Task: estimate the transition-state theory on optB88-vdW//r2SCAN+rVV10 result for tetrakis(dimethylamido)hafnium adsorbed on a full inhibitor layer of 1,2,4-triazole (bound by triazole + OH* → C2H2N3* + H2O; 4.2 per nm²), less one molecule per cell, on amorphous HfO2 with 6.7 OH per nm² (1.19 nm² cell, gas at 10 Pa) (remark: not checked against measurements; one patch of a glass that a learned potential made; with estimated vibrations).
Answer: log10 of the equilibrium fractional coverage by the intact molecule, ignoring reactions (250 °C) -9.5

Q: What does transition-state theory on rev-vdW-DF2//r2SCAN+rVV10 give for tricarbonyl(cycloheptatriene)molybdenum adsorbed on a full inhibitor layer of bis(dimethylamino)dimethylsilane (bound by SiMe2(NMe2)2 → SiC4H12N* + C2H6N*; 1.3 per nm²) on clean W(110) surface (lateral cell area 1.48 nm², under 10 Pa of gas) (remark: not checked against measurements; it binds more strongly between the inhibitors; with estimated vibrations)?
A: The log10 of the equilibrium fractional coverage by the intact molecule, ignoring reactions (250 °C) is -10.0.

Task: estimate the transition-state theory on rev-vdW-DF2//r2SCAN+rVV10 result for MoO2Cl2 adsorbed on a full inhibitor layer of acetylacetone (enol) (bound by Hacac + OH* → C5H7O2* + H2O; 2.0 per nm²) on non-crystalline TiO₂ with 4.1 surface OH groups per square nanometer (lateral cell area 1.46 nm², under 10 Pa of gas) (remark: not checked against measurements; one patch of a glass that a learned potential made; with estimated vibrations).
Answer: log10 of the equilibrium fractional coverage by the intact molecule, ignoring reactions (400 °C) -6.4

Q: What does transition-state theory on rev-vdW-DF2//r2SCAN+rVV10 give for HfCl4 adsorbed on a full inhibitor layer of pivalic acid (bound by tBuCOOH + OH* → C5H9O2* + H2O; 2.8 per nm²) on amorphous SiO2 with 4.1 OH per nm² (1.45 nm² cell, gas at 10 Pa) (remark: not checked against measurements; one patch of a glass that a learned potential made; the slab has a lower form; with estimated vibrations)?
A: The log10 of the equilibrium fractional coverage by the intact molecule, ignoring reactions (250 °C) is -6.2.

Q: What does transition-state theory on optB88-vdW//r2SCAN+rVV10 give for tetrakis(dimethylamido)hafnium adsorbed on a full inhibitor layer of acetylacetone (enol) (bound by Hacac → C5H7O2* + H*; 2.6 per nm²), less one molecule per cell, on bare C54 TiSi₂(001) surface (lateral cell area 1.57 nm², under 10 Pa of gas) (remark: not checked against measurements; the slab has a lower form; with estimated vibrations)?
A: The log10 of the equilibrium fractional coverage by the intact molecule, ignoring reactions (250 °C) is 0.0.

Q: What does transition-state theory on optB88-vdW//r2SCAN+rVV10 give for bis(ethylbenzene)molybdenum adsorbed on a full inhibitor layer of butylphosphonic acid (bound by BuPO3H2 → PC4H10O3* + ½ H2; 5.6 per nm²), less one molecule per cell, on bare TiN(100) (1.78 nm² cell, gas at 10 Pa) (remark: not checked against measurements; its electronic state is in doubt; with estimated vibrations)?
A: The log10 of the equilibrium fractional coverage by the intact molecule, ignoring reactions (250 °C) is -7.9.

Q: What does transition-state theory on optB88-vdW//r2SCAN+rVV10 give for tricarbonyl(trimethylenemethane)ruthenium adsorbed on a full inhibitor layer of bis(dimethylamino)dimethylsilane (bound by SiMe2(NMe2)2 + H* → SiC4H12N* + C2H7N; 1.4 per nm²) on Cu native-oxide surrogate, Cu₂O(100) with 5.6 bridging OH per square nanometer (lateral cell area 1.43 nm², under 10 Pa of gas) (remark: not checked against measurements; with estimated vibrations)?
A: The log10 of the equilibrium fractional coverage by the intact molecule, ignoring reactions (250 °C) is -7.2.

Task: estimate the transition-state theory on HSE06-D3(BJ)//r2SCAN+rVV10 result for tricarbonyl(2,3-dimethylbutadiene)ruthenium adsorbed on a full inhibitor layer of acetic acid (bound by AcOH + NH2* → C2H3O2* + NH3; 4.3 per nm²), less one molecule per cell, on amorphous Si3N4 with 4.3 NH2 and 4.3 NH per nm² (1.16 nm² cell, gas at 10 Pa) (remark: not checked against measurements; one patch of a glass that a learned potential made; the slab has a lower form; with estimated vibrations).
Answer: log10 of the equilibrium fractional coverage by the intact molecule, ignoring reactions (250 °C) -7.5

Q: What does transition-state theory on HSE06-D3(BJ)//r2SCAN+rVV10 give for H2 adsorbed on a full inhibitor layer of 3-hexyne (bound by hexyne + H* → C6H11*; 3.0 per nm²) on hydroxylated monoclinic ZrO2(-111), with 4.5 bridging OH per nm² (1.33 nm² cell, gas at 10 Pa) (remark: r2SCAN+rVV10 missed its lab check on layers' densities and losses)?
A: The log10 of the equilibrium fractional coverage by the intact molecule, ignoring reactions (250 °C) is -9.6.

Q: What does transition-state theory on r2SCAN+rVV10 give for bis(ethylcyclopentadienyl)ruthenium adsorbed on a full inhibitor layer of acetylacetone (enol) (bound by Hacac → C5H7O2* + ½ H2; 2.7 per nm²), less one molecule per cell, on clean Cu(111) surface (lateral cell area 1.48 nm², under 10 Pa of gas) (remark: not checked against measurements; the inhibitors move aside, over an unknown barrier; with estimated vibrations)?
A: The log10 of the equilibrium fractional coverage by the intact molecule, ignoring reactions (250 °C) is -5.2.

Task: estimate the transition-state theory on r2SCAN+rVV10 result for tetrakis(dimethylamido)hafnium adsorbed on a full inhibitor layer of aniline (bound by aniline → C6H6N* + ½ H2; 1.9 per nm²), less one molecule per cell, on clean Ru(0001) surface (lateral cell area 1.57 nm², under 10 Pa of gas) (remark: not checked against measurements; with estimated vibrations).
Answer: log10 of the equilibrium fractional coverage by the intact molecule, ignoring reactions (250 °C) 0.0

Q: What does transition-state theory on r2SCAN+rVV10 give for diethylzinc adsorbed on a full inhibitor layer of aniline (bound by aniline → C6H6N* + ½ H2; 2.6 per nm²), less one molecule per cell, on clean Mo(110) surface (lateral cell area 1.54 nm², under 10 Pa of gas) (remark: not checked against measurements; with estimated vibrations)?
A: The log10 of the equilibrium fractional coverage by the intact molecule, ignoring reactions (250 °C) is 0.0.

Task: estimate the transition-state theory on HSE06-D3(BJ)//r2SCAN+rVV10 result for trimethylaluminium adsorbed on a full inhibitor layer of (dimethylamino)trimethylsilane (bound by SiMe3(NMe2) + H* → SiC3H9* + C2H7N; 2.7 per nm²) on non-crystalline Al₂O₃ with 7.2 surface OH groups per square nanometer (lateral cell area 1.11 nm², under 10 Pa of gas) (remark: not checked against measurements; one patch of a glass that a learned potential made; the slab has a lower form; with estimated vibrations).
Answer: log10 of the equilibrium fractional coverage by the intact molecule, ignoring reactions (250 °C) -7.2

Q: What does transition-state theory on HSE06-D3(BJ)//r2SCAN+rVV10 give for aniline adsorbed on Si0.5Ge0.5(100)-(2×1), with one H on each dimer atom (1.22 nm² cell, gas at 10 Pa) (remark: not checked against measurements; one random arrangement of the alloy)?
A: The log10 of the equilibrium fractional coverage by the intact molecule, ignoring reactions (250 °C) is -7.9.

Task: estimate the transition-state theory on ωB97M-V//r2SCAN+rVV10 result for tetrakis(dimethylamido)hafnium adsorbed on a full inhibitor layer of butylphosphonic acid (bound by BuPO3H2 + OH* → PC4H10O3* + H2O; 4.7 per nm²) on non-crystalline Ta₂O₅ with 4.7 surface OH groups per square nanometer (lateral cell area 1.27 nm², under 10 Pa of gas) (remark: not checked against measurements; one patch of a glass that a learned potential made; the slab has a lower form; with estimated vibrations).
Answer: log10 of the equilibrium fractional coverage by the intact molecule, ignoring reactions (250 °C) -8.1

Task: estimate the transition-state theory on rev-vdW-DF2//r2SCAN+rVV10 result for HfCl4 adsorbed on a full inhibitor layer of acetic acid (bound by AcOH + OH* → C2H3O2* + H2O; 4.1 per nm²), less one molecule per cell, on amorphous MoO3 with 4.1 OH per nm² (a model of molybdenum's native oxide) (1.46 nm² cell, gas at 10 Pa) (remark: not checked against measurements; a better pose may have been missed; a structure isn't fully relaxed; one patch of a glass that a learned potential made; the reference layer relaxed to a lower form; with estimated vibrations).
Answer: log10 of the equilibrium fractional coverage by the intact molecule, ignoring reactions (250 °C) -5.5